Ru(0001) (clean surface), reaction Ru(EtCp)2 → C14H17Ru* + H* (by C-H scission; Ru(EtCp)2 = bis(ethylcyclopentadienyl)ruthenium) at a full inhibitor layer of 3-hexyne (bound by hexyne → C6H9* + ½ H2; 3.2 per nm²), 1.57 nm² cell
functional: optB88-vdW//r²SCAN+rVV10
remark: not checked against measurements
ΔE, separated reactants → adsorbed products: 0.80 eV

the reaction SiH4* → SiH3* + H* on Mo(110) precovered with 3.6 Br per nm², 1.12 nm² cell
functional: r²SCAN+rVV10//rev-vdW-DF2
remark: not checked against measurements; an adsorbed state may be short-lived; it may split as it lands
reaction energy E$_{rxn}$, non-interacting separate adsorbates: -0.57 eV